DFT results

gas-phase dissociative ionization e⁻ + TeH(tBu) → Te(tBu) + H⁺ + 2 e⁻ / r2SCAN-D4//ωB97X-D3(BJ) (remark: not checked against measurements) / thermodynamic energy threshold E_thr at 0 K: 16.29 eV
gaseous IrMeF, name: fluoro(methyl)iridium / ωB97X-D3(BJ) (remark: a ground state's spin is unsure) / d(Ir–C): 1.897 angstrom / d(Ir–F): 1.883 angstrom / C–Ir–F valence angle: 140 degrees